DFT results

PBEsol run on rhombohedral ScTiN2 (R-3m, no. 166) finished: Wulff-averaged surface energy = 1.411 J m-2, relative area of the most exposed facet family in the Wulff construction = 100 %, Wulff shape flatness = 1, crystal elongation from the Wulff construction = 1.01, sphericity Ψ of the equilibrium particle shape = 0.81, ΔEf (5 nm particle) = -1.879 eV/atom
r2SCAN run on orthorhombic GdNiGa2 (Cmmm, no. 65) finished: shear modulus = 57 GPa, tensile modulus = 145 GPa
r2SCAN run on rock-salt ZrC(1 0 0) surface, slab: large finished: energy of oxygen adsorption with the regularized-restored SCAN (r²SCAN) functional = -0.304 eV
PBEsol run on CaAcIn (P63/mmc), (11-23) surface finished: surface energy σ = 0.9 J m-2
the study of a defect (r²SCAN, against HSE06's band edges) run on monoclinic YMoN3 (C2/c, no. 15), Hf at the Mo position finished: ΔHf of the defect at EF = E_VBM + Eg/2 in its most favorable growth limit = 3.14 eV, E_form (lowest-energy defect site, midgap EF, growth conditions favouring the defect) = 3.14 eV
r2SCAN run on rhombohedral Zr35Ti36OsAl36 (R-3m, no. 166), no spin finished: mass density = 5.08 g/cm3, cohesive energy = 5.04 eV/atom, electronic density of states at the Fermi level N(EF) = 0.891 per eV per atom
r2SCAN run on orthorhombic ErCoGe2 (Cmcm, no. 63) finished: atomic volume = 17 Å³ per atom
the study of adsorption in HSE06 (starting from r²SCAN's structures) run on tetragonal Nb5Te4(1 1 0) surface (I4/m, no. 87) finished: DFT-HSE06 adsorption energy of atomic hydrogen = 0.26 eV
r2SCAN run on orthorhombic CaRhBi (Pnma, no. 62), no spin finished: atomic volume = 23 Å³ per atom
r2SCAN run on orthorhombic ScTi4N5(0 1 0) surface (Immm, no. 71) (remark: on (010), with the saddle 0.45 eV below the gas) finished: r2SCAN H2O(g) dissociative chemisorption barrier = 0.00 eV
the study of a defect (r²SCAN, against HSE06's band edges) run on rhombohedral YBiO3 (R3c, no. 161), Y self-interstitial finished: ΔHf of the defect at EF = E_VBM + Eg/2 in its most favorable growth limit = 3.93 eV, interstitial formation energy at mid-gap (elemental reference) = -2.44 eV
r²SCAN+U+rVV10 run on perovskite YScO3, no spin finished: mass density = 4.97 g/cm3; vs lab value: YScO3 (perovskite, Pnma): density 4.931 g/cm³ (from unit-cell volume)
r2SCAN run on monoclinic Ga2Si2O7 (P2_1/c, no. 14) finished: incompressibility = 130 GPa
r2SCAN run on orthorhombic YMg2O3 (Immm, no. 71) finished: incompressibility = 143 GPa
HSE06, as a correction to r²SCAN+rVV10 run on orthorhombic PdPS(1 0 0) surface (Pbcn, no. 60) finished: HSE06-calculated ionization energy (IE) = 6.05 eV, electron affinity χ calculated with HSE06 = 4.29 eV
r2SCAN run on orthorhombic Cu2SnSe2S (Cmc2_1, no. 36) finished: mass density = 5.44 g/cm3, decomposition energy ΔEd (compound minus competing phases) = 40 meV per atom, cohesive energy = 3.52 eV/atom